Computed values

Within r2SCAN meta-GGA, zinc at the Σ5 (310)[001] symmetric tilt grain boundary in fcc rhodium (one Rh atom replaced by solute per 0.91 nm² of GB, 2.9 Å from the boundary plane) (remark: this method missed its lab check) is found to have an E_seg vs. substitutional solute in bulk Rh (E_seg < 0: segregation favored) of -0.05 eV.
Within HSE06 hybrid DFT, the nitrogen dangling bond with two N–Si back bonds near the interface between SiO2 and Si3N4 (6.6 Å deep in a-Si3N4, measured from interface 2) (remark: one site in one model; shallow levels aren't counted) is found to have a stable defect charge at EF − EV = 0, with EV that of a-Si3N4 of 1 e and a stable charge q with the Fermi energy at the amorphous Si3N4 conduction-band edge of -1 e.
Within HSE06 hybrid DFT, tetragonal (P42/nmc) ZrO2 with Y on 6.25% of the cation sites and compensating vacancies on 1.56% of the O sites, with the dopants filling adjacent cation planes in turn, normal to the polar phase's c axis (stress-free, Zr30Y2O63 cell) (remark: not checked against measurements) is found to have a calculated electronic band gap (counting any defect levels) of 5.60 eV.
An O atom (bonded to 1 In, 1 Ga and 1 Zn; to 1 In, 2 Ga and 1 Zn without the defect; 3.01 Å from the defect) at interstitial H (charge +1; as a hydroxyl; nearest metals Zn at 2.2 Å, Ga at 2.4 Å, Zn at 2.6 Å, Zn at 2.7 Å and In at 2.7 Å) in melt-quenched amorphous InGaZnO4 (quench rate 270 K/ps) was studied in LAK on r2SCAN geometries (remark: such values missed their lab check; a learned potential made the glass), where its C_Q(¹⁷O) equals 3.25 MHz.
Within binary-encounter-Bethe (BEB) theory on Hartree-Fock orbitals with an ωB97M-V threshold, gaseous GaBr3(py) (name: tribromo(pyridine)gallium) (remark: not checked against measurements) is found to have a k_ion (Maxwellian electrons, kBT = 2 eV) of 7.4e-16 m³/s, a k_ion (Maxwellian electrons, kBT = 3 eV) of 6.1e-15 m³/s, a k_ion (Maxwellian electrons, kBT = 5 eV) of 3.8e-14 m³/s and a k_ion (Maxwellian electrons, kBT = 10 eV) of 1.9e-13 m³/s.
Within HSE06-D3(BJ)//r2SCAN+rVV10, Mo(C6H6)2 adsorbed on a full inhibitor layer of acetylacetone (enol) (bound by Hacac + OH* → C5H7O2* + H2O; 3.6 per nm²), less one molecule per cell, on amorphous Al2O3 surface with an OH density of 7.2 nm⁻² (1.11 nm² supercell) (remark: not checked against measurements; a structure isn't fully relaxed; one patch of a glass that a learned potential made; the slab has a lower form) is found to have an adsorption energy for molecular (undissociated) adsorption, negative if favourable of -0.58 eV.
Cerium on the zirconium site in ferroelectric orthorhombic zirconium dioxide was studied in DD-RSH-CAM (remark: not checked against measurements), where its 300 K emission peak width (FWHM) for capture of a VBM hole by the -1 charge state equals 0.74 eV.
interstitially incorporated Mo in amorphous HfSiO4 (mean of per-cell minimum-energy sites) was studied in PBEsol on r2SCAN geometries (remark: not checked against measurements; a learned potential made the glass; charge or spin leaves the guest in some cells), where its E(0/+1) - E_VBM equals 3.20 eV.
Within a collision-limit estimate on ωB97M-V//PBE0-D3(BJ), the gas-phase reaction GeHEt3 → GeHEt2 + Et (remark: not checked against measurements) is found to have a log₁₀ of the upper-bound high-pressure-limit rate coefficient in s⁻¹ at 200 °C of -14.2, a log₁₀ of the upper-bound high-pressure-limit rate coefficient in s⁻¹ at 300 °C of -8.2 and a log₁₀ of the upper-bound high-pressure-limit rate coefficient in s⁻¹ at 400 °C of -3.9.
Within r2SCAN+rVV10, the reaction O-H* + Ru(acac)3 → O-Ru(acac)2* + Hacac (Ru(acac)3 = tris(acetylacetonato)ruthenium) at a full inhibitor layer of acetic acid (bound by AcOH + OH* → C2H3O2* + H2O; 0.7 per nm²) on methylated amorphous SiO2 (a model of SiOCH), with 2.8 Si-CH3 and 1.4 OH per nm² (1.45 nm² cell) (remark: one patch of a glass that a learned potential made; the slab may have a lower form) is found to have a d_short(H-O) of the reacting pairs at the TS of 1.09 Å, a longer forming-or-breaking H-O distance at the TS of 1.38 Å, a reacting ruthenium–oxygen distance at the transition state, shortest of 3 of 2.04 Å and a longest of the 3 reacting Ru–O distances at the transition state of 3.29 Å.
Within scalar-relativistic r2SCAN, a two-atom system of uncharged Zr and Te in free space (lowest electronic state found, head-on collision, vs. center-of-mass energy) (remark: not checked against measurements; r2SCAN's free Zr atom has a configuration that isn't the lowest in CCSD(T)) is found to have a minimum approach distance at an energy of 1 eV of 1.991 Å, a minimum approach distance at an energy of 3 eV of 1.925 Å, a minimum approach distance at an energy of 10 eV of 1.772 Å, a minimum approach distance at an energy of 30 eV of 1.545 Å and a minimum approach distance at an energy of 100 eV of 1.239 Å.
Within r2SCAN-D4//ωB97X-D3(BJ), the gas-phase dissociation BClBr2 → BBr2 + Cl (remark: not checked against measurements) is found to have a BDE at 0 K of 4.89 eV.
O on N's site in h-BN (P63/mmc) (at the measured lattice, charge 0, spin 1/2, about Cs symmetry, nucleus: N with 3 B at 1.43 to 1.46 Å, 2.91 Å from the atom with the most spin, mean of 2 alike) was studied in r2SCAN on HSE06 geometries, where its ¹⁴N nuclear quadrupole coupling constant equals 0.32 MHz and its integrated spin magnetization in the atom's Voronoi volume equals 0.003 electrons.
the gas-phase dissociative ionization e⁻ + MoO2Cl(OEt) → MoO2Cl⁺ + OEt + 2 e⁻ was studied in B2GP-PLYP-D3(BJ)//ωB97X-D3(BJ) (remark: not checked against measurements; a structure keeps a stray imaginary mode), where its thermodynamic threshold energy at 0 K equals 13.46 eV.
Within rev-vdW-DF2, CH3NCH2 on Si-terminated C54-TiSi2(111) is found to have an adsorption zero-point energy difference, adsorbed minus free state of 0.07 eV, a net QTAIM charge on the adsorbate of -1.24 e, a Δφ on adsorption at 1.36 nm² per adsorbate of -0.49 eV and a maximum harmonic vibrational wavenumber of the adsorbate of 3013 cm^-1.
Within HSE06 on r2SCAN+rVV10 geometries, the AbA-CaC stacking configuration of an R-type MoSe2-on-WSe2 bilayer (site order bottom to top, uppercase = anion, coherently strained layers) (remark: not checked against measurements) is found to have an Ev(K) vs. top-surface vacuum level of -5.464 eV, a VBM weight on layer 1 from the bottom of 99 %, a VBM weight on layer 2 from the bottom of 1 %, a conduction band edge at K with respect to the vacuum level above the slab of -3.807 eV, a layer-resolved CBM weight (layer 1, numbered bottom to top) of 0.00 % and a layer-resolved CBM weight (layer 2, numbered bottom to top) of 100 %.
Within ωB97M-V//ωB97X-D3(BJ), gaseous HfI (name: hafnium monoiodide) (remark: spin-contaminated) is found to have a cation relaxation energy (E_relaxed − E_neutral geometry) of -0.07 eV.
Interstitial K at the intrinsic stacking fault on (111) in Ge (Fd-3m) (charge +1) was studied in HSE06 on r2SCAN geometries (VASP) (remark: not checked against measurements), where its segregation energy at the lowest-energy site in the fault (negative = bound) equals -1.258 eV.
Within r2SCAN meta-GGA, an O atom (neighbours Ga at 1.86 Å (which has 4 O), Zn at 2.02 Å (4 O), Zn at 2.10 Å (4 O), In at 2.34 Å (5 O); 2.66 Å from the defect) at interstitial H (charge -1; as H on metal; nearest metals Ga at 1.7 Å, In at 1.9 Å, Zn at 2.7 Å, In at 3.1 Å and Zn at 3.2 Å) in amorphous 1:1:2 indium-gallium-zinc oxide (remark: not checked against measurements; a learned potential made the glass; usually not the lowest form at this charge; without the cell's charged background, about 0.2 eV higher per unit of positive charge; with the core hole its sign may differ) is found to have an O 1s XPS binding energy shift (initial-state approximation) referenced to the mean of all O sites in the defect-free film of 0.61 eV and a defect-induced initial-state shift in the O 1s binding energy of the same atom of 0.53 eV.
Within optB88-vdW//rev-vdW-DF2, the reaction Mo(PhMe)2* + O* → Mo(PhMe)* + cyclo[C(CH3)(O)CHCHCHCHCH]* on Mo(110) (remark: the same calculation in rev-vdW-DF2 missed its lab check; the path may rise further; only an estimate, as no saddle converged) is found to have an activation energy relative to the separately adsorbed reactants of 1.24 eV.
An O atom (bonded to 4 In at 2.03 to 2.35 Å) in amorphous In-Ga-Zn oxide (In:Ga:Zn = 2:1:3) (defect-free, quenched sample 2) was studied in HSE06 on r2SCAN geometries (remark: such values missed their lab check; a learned potential made the glass), where its C_Q(¹⁷O) equals -1.76 MHz.
Within HSE06 hybrid DFT, Cl on O's site in a stack of monoclinic HfO2(010) between W(110) electrodes with 5.6 more O per nm² (2.1 Å from the electrode's outer plane at interface 1, at a site bonded to 2 Hf + 2 W, 9.4×10¹³ per cm²) (remark: one site in one model; the defect moves or rebonds away from this site; includes another atom's leaving its site) is found to have a Bader electrons gained by the electrode from the defect of 0.53 and a QTAIM atomic charge of Cl of -0.75 e.
Within PW6B95-D3(BJ)//ωB97X-D3(BJ), MoO2Cl2 + HCHO → Mo(HCOO)(OH)Cl2 (addition, gas phase) (remark: not checked against measurements) is found to have an enthalpy of the transition state at 298 K relative to the separated reactants for step 1 of 2 on the triplet pathway of 234.9 kJ/mol.
Within ωB97M-V//ωB97X-D3(BJ), the gas-phase dissociative electron attachment e⁻ + SnH2(PMe3) → SnH2⁻ + PMe3 (remark: not checked against measurements) is found to have a thermodynamic threshold energy at 0 K of -0.02 eV.